DFT-r2SCAN predicts that Ni<sub>2</sub>AlSi<sub>3</sub> in Pn-3m, cubic has a magnetic moment of 0.00 μB/atom. DFT-r2SCAN predicts that LiMgMn<sub>2</sub>Te<sub>4</sub> in I-4, tetragonal has a magnetic moment of 1.12 μB/atom. r2SCAN+rVV10 gives Rb<sub>3</sub>Sb<sub>7</sub> in R3m, rhombohedral a magnetic moment of 0.00 μB/atom. r2SCAN+rVV10 gives AgCaTeF in P4/nmm, tetragonal a magnetic moment of 0.00 μB/atom. DFT-r2SCAN predicts that Fe<sub>7</sub>P in Im-3m, cubic has a magnetic moment of 2.32 μB/atom. r2SCAN+U gives K<sub>2</sub>Cr<sub>2</sub>NF<sub>5</sub> in P4/mmm, tetragonal a magnetic moment of 0.00 μB/atom. r2SCAN+U predicts that Cs4NiO2Br3 in P21/m (remark: the magnetic order is undecided) has a magnetic moment of 0.10 μB/atom. DFT-r2SCAN gives rhombohedral Mg1 O6 Ra2 U1 in R-3m a magnetic moment of 0.00 μB/atom. DFT-r2SCAN gives LuFe6Ga6 in Immm a magnetic moment of 1.00 μB/atom. DFT-HSE06 gives Li<sub>3</sub>BN<sub>2</sub> in P4<sub>2</sub>/mnm, tetragonal a magnetic moment of 0.00 μB/atom. DFT-HSE06 predicts that Na<sub>2</sub>ZnSiS<sub>4</sub> in I-4, tetragonal has a magnetic moment of 0.00 μB/atom. DFT-r2SCAN gives SrBeO2 in I-42d a magnetic moment of 0.00 μB/atom.